Task: estimate the r²SCAN with HSE06 band edges result for Cr on Zn's site in Zn4SeS3 (P-43m) (an ordered alloy) (remark: such peaks were too low in GaN; this method missed its lab check on levels).
Answer: emission peak if radiative (electron capture at charge +1) 1.65 eV